First-principles data

| Compound | Case | Theory | Remark | Result |
|---|---|---|---|---|
| H-saturated Si(100)-2×1 (two H per dimer, one on each Si) | band of the symmetric C-H stretch of CH2 bonded to C and Si (mixed with the symmetric C-H stretch of CH2 bonded to two C; one mode per cell) at the reacting site after the step Si-H* + Si(nPr)Cl3 → Si-Si(nPr)Cl2* + HCl, 1.2 nm² cell | r2SCAN+rVV10 | not checked against measurements; this method's intensities are noisy on Si and Ge, and weak ones by twofold or more; the product may have lower forms | IR intensity per cell from the dynamic dipole normal to the surface 6.7 km/mol |
| α-cristobalite SiO$_{2}$(101) at a coverage of 4.9 NH$_{2}$ nm⁻² | band of the rock of NH2 bonded to Si (mixed with the motion of the slab's own bonds; Si-N stretch of NH2 bonded to Si; 9 modes per cell), 1.6 nm² cell | PBEsol | not checked against measurements; one of several forms of this termination; rough, from few k-points | infrared band strength per cell, summed over the two in-plane axes 970 km/mol |
| NH$_{2}$/NH-terminated β-Si$_{3}$N$_{4}$(0001) (6.0 NH$_{2}$ nm⁻², 6.0 NH nm⁻²) | band of the antisymmetric N-H stretch of NH2 bonded to Si (one mode per cell) at the reacting site before the step N-MoF5* + N2H4 → N-MoF4(NHNH2)* + HF (earlier: MoF6 binds at N-H and loses F as HF; one surface proton had also moved), 1.5 nm² cell | PBEsol | not checked against measurements | IR intensity per cell from the dynamic dipole normal to the surface 3.4 km/mol |